Computed values

Task: estimate the r2SCAN+rVV10 with PBEsol's Born charges and ε∞ result for LaScO3 (perovskite) ((001) film at -2% biaxial strain, space group P21/m, pseudocubic axes a ≤ b, single domain at 0 K and fixed strain) (remark: not checked against measurements).
Answer: orientationally averaged static dielectric constant 27.8, zero-frequency dielectric constant for E ⊥ film plane 32.1, total (electronic + ionic) dielectric constant along a 25.0, static dielectric constant along b 26.4 and c-axis static κ 32.0

Q: What does LDA give for rutile TiO2 with 1 Mg for Ti and 1 O vacancy in 8 formula units (lowest arrangement found, (101) film clamped to the lattice of MoO2, space group P1, the ideal rutile cell's axes, single domain at 0 K and fixed strain) (remark: the same calculation in r2SCAN+rVV10 missed its lab check; for one orientation of the dopants; the cell is polar, so this may be a frozen ferroelectric's response; undoped rutile TiO2 comes out much too soft)?
A: The orientationally averaged static dielectric constant is 105, the zero-frequency dielectric constant for E ⊥ film plane is 102, the total (electronic + ionic) dielectric constant along a is 82.3, the static dielectric constant along b is 81.8 and the c-axis static κ is 152.

Task: estimate the r2SCAN+rVV10 result for m-ZrO2 (P21/c) (clamped to the polar phase's (111) plane at 0% biaxial strain, in its own lowest orientation) (remark: not checked against measurements; the monoclinic phase is strongly distorted).
Answer: orientationally averaged static dielectric constant, clamped cell 26.5, clamped out-of-plane static permittivity, long axis ≈55° and twofold axis ≈55° from the film normal, normal within its acute angle 22.9, mean optical dielectric constant 4.87, lowest principal static dielectric constant at constant strain 17.0, intermediate principal component of the static permittivity tensor (clamped) 24.8 and highest principal static k value at fixed strain 37.6

Q: What does PBEsol give for polar orthorhombic Hf0.5Zr0.5O2 (space group 29) with cation-site Sc at 12.5% and compensating O vacancies on 3.12% of the O sublattice ((111) film at +2% biaxial strain, one quasi-random Hf14Zr14Sc4O62 cell) (remark: not checked against measurements; the polar phase is strongly distorted)?
A: The orientationally averaged static dielectric constant, clamped cell is 33.9, the out-of-plane static dielectric constant at fixed strain is 30.1, the mean optical dielectric constant is 5.21, the static relative permittivity ε_r along the long axis a at constant strain is 22.4, the clamped static relative permittivity along b is 31.7 and the ε_c at fixed strain (static, polar axis) is 47.5.

Task: estimate the PBEsol result for tetragonal (P42/nmc) HfO2 with Ca on 3.12% of the cation sites and compensating vacancies on 1.56% of the O sites (stress-free, one quasi-random Hf31CaO63 cell) (remark: the same calculation in r2SCAN+rVV10 missed its lab check; linear only in small fields; functionals disagree widely).
Answer: orientationally averaged static dielectric constant, clamped cell 66.7, lowest principal static dielectric constant at constant strain 20.7, intermediate principal component of the static permittivity tensor (clamped) 74.0 and highest principal static k value at fixed strain 105.3

Q: What does PBEsol give for HfO2 (Pca2₁) ((011) film at -1% biaxial strain) (remark: not checked against measurements)?
A: The orientationally averaged static dielectric constant, clamped cell is 21.6, the out-of-plane static dielectric constant at fixed strain is 23.1, the mean optical dielectric constant is 5.14, the static relative permittivity ε_r along the long axis a at constant strain is 19.2, the clamped static relative permittivity along b is 24.1 and the ε_c at fixed strain (static, polar axis) is 21.4.

Q: What does PBEsol give for a superlattice of alternating (111) layers of perovskite SrTiO3 and LaAlO3 (2 and 2 cation planes in turn, stress-free, space group P1, pseudocubic axes a ≤ b ≤ c, single domain at 0 K and fixed strain) (remark: the same calculation in r2SCAN+rVV10 missed its lab check; functionals give different space groups; the cell is polar, so this may be a frozen ferroelectric's response; omits the quantum motion that keeps real SrTiO3 non-polar)?
A: The orientationally averaged static dielectric constant is 44.9, the ε_⊥(ω = 0) normal to the layers is 46.2, the total (electronic + ionic) dielectric constant along a is 44.8, the static dielectric constant along b is 44.8 and the c-axis static κ is 45.3.

Q: What does r2SCAN+rVV10 with PBEsol's Born charges and ε∞ give for the Ruddlesden-Popper phase Ca3Hf2O7 ((001) film at 0% biaxial strain, space group Cmc21, the ideal Ruddlesden-Popper cell's axes a ≤ b, single domain at 0 K and fixed strain) (remark: not checked against measurements)?
A: The orientationally averaged static dielectric constant is 20.9, the zero-frequency dielectric constant for E ⊥ film plane is 18.7, the total (electronic + ionic) dielectric constant along a is 22.0, the static dielectric constant along b is 22.0 and the c-axis static κ is 18.7.

Task: estimate the LDA result for titanium-doped tetragonal-phase ZrO2 (P42/nmc), doping level 12.5% of cation sites (clamped to the polar phase's (001) plane at -2% biaxial strain, in its own lowest orientation, one quasi-random Zr28Ti4O64 cell) (remark: the same calculation in r2SCAN+rVV10 missed its lab check).
Answer: orientationally averaged static dielectric constant, clamped cell 40.5, static relative permittivity perpendicular to the film plane, strain held fixed, 4-fold axis lying in the plane 51.0, lowest principal static dielectric constant at constant strain 21.6, intermediate principal component of the static permittivity tensor (clamped) 47.1 and highest principal static k value at fixed strain 52.7

Task: estimate the LDA result for monoclinic P21/c HfO2 with 3.12% cation-site Ba doping and 1.56% of O sites vacant for charge compensation (clamped to the polar phase's (111) plane at -1% biaxial strain, in its own lowest orientation, one quasi-random Hf31BaO63 cell) (remark: not checked against measurements).
Answer: orientationally averaged static dielectric constant, clamped cell 21.1, clamped out-of-plane static permittivity, long axis ≈55° and twofold axis ≈55° from the film normal, normal within its acute angle 19.5, mean optical dielectric constant 4.95, lowest principal static dielectric constant at constant strain 15.7, intermediate principal component of the static permittivity tensor (clamped) 20.6 and highest principal static k value at fixed strain 27.0

Task: estimate the r2SCAN+rVV10 result for monoclinic P21/c Hf0.5Zr0.5O2 with 3.12% cation-site Ca doping and 1.56% of O sites vacant for charge compensation (clamped to the polar phase's (111) plane at +2% biaxial strain, in its own lowest orientation, one quasi-random Zr16Hf15CaO63 cell) (remark: not checked against measurements).
Answer: orientationally averaged static dielectric constant, clamped cell 19.5, strain-clamped static relative permittivity normal to the film, long axis at about 55° and twofold axis at about 55° to the normal, which lies in the obtuse angle 20.5, mean optical dielectric constant 4.81, lowest principal static dielectric constant at constant strain 16.6, intermediate principal component of the static permittivity tensor (clamped) 20.6 and highest principal static k value at fixed strain 21.3

Task: estimate the LDA result for tin-doped tetragonal-phase Hf0.5Zr0.5O2 (P42/nmc), doping level 12.5% of cation sites (stress-free, one quasi-random Hf14Zr14Sn4O64 cell) (remark: the same calculation in r2SCAN+rVV10 missed its lab check).
Answer: orientationally averaged static dielectric constant, clamped cell 57.4, lowest principal static dielectric constant at constant strain 19.0, intermediate principal component of the static permittivity tensor (clamped) 72.2 and highest principal static k value at fixed strain 81.0